Simulation summary

ωB97M-V//ωB97X-D3(BJ) run on gaseous IrCp(CO)(thf), name: carbonyl(cyclopentadienyl)(tetrahydrofuran)iridium finished: C 2p character of the orbital vacated on vertical ionization = 46 %, Ir 5d character of the orbital vacated on vertical ionization = 43 %, O 2p character of the orbital vacated on vertical ionization = 6 %, RMS radius of the vertically ionized orbital = 2.0 Å
ωB97M-V//ωB97X-D3(BJ) run on gaseous BMe2(dmp), name: (3-dimethylaminopropyl)dimethylborane finished: C 2p character of the orbital vacated on vertical ionization = 64 %, B 2p character of the orbital vacated on vertical ionization = 18 %, H 1s character of the orbital vacated on vertical ionization = 13 %, RMS radius of the vertically ionized orbital = 1.8 Å
ωB97M-V//ωB97X-D3(BJ) run on gaseous Ti(CH2tBu)Cl3, name: trichloro(neopentyl)titanium finished: C 2p character of the orbital vacated on vertical ionization = 61 %, Ti 3d character of the orbital vacated on vertical ionization = 23 %, H 1s character of the orbital vacated on vertical ionization = 6 %, RMS radius of the vertically ionized orbital = 1.8 Å